Calculated properties

compound	symmetry	system	method	remark	result	observed
C3Ge2	R3m	(0001) in-plane biaxial strain of -3%, no out-of-plane cell relaxation	optB88-vdW	doubtful	N(E) within ~0.2 eV of E_F 0.145 states/eV per atom	-
AgBiCuPd	P3m1	in the unit cell of PdAgCuIn	RPBE	-	N(E) within ~0.2 eV of E_F 0.313 states/eV per atom	-
Ag5AlY2	R-3m	-	r²SCAN	-	N(E) within ~0.2 eV of E_F 0.541 states/eV per atom	-
CeLaOs4	F-43m	-	PBEsol	doubtful	N(E) within ~0.2 eV of E_F 0.805 states/eV per atom	-
RuNiAl2	P4/mmm	-1% uniaxial strain along [100]	PBEsol	-	N(E) within ~0.2 eV of E_F 0.348 states/eV per atom; average Fermi velocity 5.325 10⁵ m/s; strain energy per atom 0.794 meV atom⁻¹; uniaxial tensile stress (negative in compression) -2.217 GPa	-
ZrN	P63/mmc	-1.5% biaxial strain in the (0001) plane	optB88-vdW	-	N(E) within ~0.2 eV of E_F 0.280 states/eV per atom	-
CaCu2Si2	I4/mmm	at 8 GPa	PBE	-	N(E) within ~0.2 eV of E_F 0.289 states/eV per atom	-
Li2AuSn	F-43m	at 4.5 GPa	PBEsol+D3(BJ)	-	N(E) within ~0.2 eV of E_F 0.225 states/eV per atom; average Fermi velocity 11.27 10⁵ m/s	-
tantalum disilicide	I4/mmm	-	LDA	-	N(E) within ~0.2 eV of E_F 0.286 states/eV per atom	-
A15 Nb3Si	-	-	rSCAN	-	N(E) within ~0.2 eV of E_F 1.206 states/eV per atom	-
rock-salt NbC	Fm-3m	-	PBE	-	N(E) within ~0.2 eV of E_F 0.371 states/eV per atom; average Fermi velocity 8.021 10⁵ m/s	-
RuSi2	Fm-3m	-	PBE	-	N(E) within ~0.2 eV of E_F 0.777 states/eV per atom; average Fermi velocity 5.434 10⁵ m/s	-
Sb2SiZn	P4/mmm	-	PBEsol	-	N(E) within ~0.2 eV of E_F 0.454 states/eV per atom	-
rhodium disulphide	Pnnm	-	SCAN	-	N(E) within ~0.2 eV of E_F 0.729 states/eV per atom	-
Cd2AsI	R-3m	-	PBEsol	-	N(E) within ~0.2 eV of E_F 0.234 states/eV per atom; average Fermi velocity 6.376 10⁵ m/s	-
GaMn3	Pm-3n	-	PBE	-	N(E) within ~0.2 eV of E_F 1.394 states/eV per atom; spin polarisation near the Fermi level 30.13 %; max. atomic spin moment m_s 0.273 μ_B	GaMn3 (D0_22, I4/mmm): ordered moment = 3.29 μB (for Mn, 2b site, total magnitude, tilted 21 deg from c-axis, neutron diffraction)
manganese disulphide	Pnnm	-	PBE	-	N(E) within ~0.2 eV of E_F 0.262 states/eV per atom; max. atomic spin moment m_s 1.086 μ_B	MnS2 (pyrite, Pa-3): ordered moment = 5 μB (for Mn)
ordered NiSi0.25Ge0.75	Pm	-1% uniaxial deformation along [001]	AM05	-	N(E) within ~0.2 eV of E_F 0.279 states/eV per atom	-
C3Ge3Si2	Pm	-	PBE+D3	-	N(E) within ~0.2 eV of E_F 0.064 states/eV per atom	-
FeIrP	Amm2	(001) in-plane biaxial strain of -3%, no out-of-plane cell relaxation	PBE	doubtful	N(E) within ~0.2 eV of E_F 0.358 states/eV per atom; spin polarisation near the Fermi level -51.40 %; strain energy per atom 39.05 meV atom⁻¹	-
TaReS4	P-6m2	at 2 GPa	PBEsol	-	N(E) within ~0.2 eV of E_F 0.737 states/eV per atom	-
simple cubic elemental antimony	-	-	SCAN	doubtful	N(E) within ~0.2 eV of E_F 0.469 states/eV per atom	-
HgSeSnTe	Pmm2	+1.5% uniaxial deformation along [010]	PBE+SOC	-	N(E) within ~0.2 eV of E_F 0.181 states/eV per atom; average Fermi velocity 6.198 10⁵ m/s; strain energy per atom 1.838 meV atom⁻¹; uniaxial tensile stress (negative in compression) 1.260 GPa	-
Fe2NiPt	Pmmm	-	PBEsol	-	N(E) within ~0.2 eV of E_F 0.629 states/eV per atom; average Fermi velocity 4.139 10⁵ m/s; spin polarisation near the Fermi level -41.19 %; max. atomic spin moment m_s 2.667 μ_B	-